{"formula": "amorphous SiO2 surface with an OH density of 4.1 nm⁻²", "case": "reaction O-H* + Ru(acac)3 → O-Ru(acac)2* + Hacac (Ru(acac)3 = tris(acetylacetonato)ruthenium) at a full inhibitor layer of bis(dimethylamino)dimethylsilane (bound by SiMe2(NMe2)2 + H* → SiC4H12N* + C2H7N; 2.1 per nm²), surface cell area 1.45 nm²", "xc": "optB88-vdW//r2SCAN+rVV10", "remark": "not checked against measurements; one patch of a glass that a learned potential made; the slab has a lower form", "apparent activation energy relative to the separated reactants [eV]": 1.88, "energy of the adsorbed products relative to the separated reactants [eV]": 1.24, "energy of the separated products relative to the separated reactants [eV]": 1.28}
{"formula": "TiN(100) (clean surface)", "case": "reaction [C4H3S]* + Ru(tmm)(CO)3 → [C4H3S]Ru(tmm)(CO)2* + CO (Ru(tmm)(CO)3 = tricarbonyl(trimethylenemethane)ruthenium) at a full inhibitor layer of thiophene (bound by thiophene → C4H3S* + ½ H2; 3.9 per nm²), less one molecule per cell,, surface cell area 1.78 nm²", "xc": "r2SCAN+rVV10", "remark": "not checked against measurements; an unconfirmed saddle", "apparent activation energy relative to the separated reactants [eV]": 0.89, "activation barrier relative to the adsorbed state [eV]": 2.13}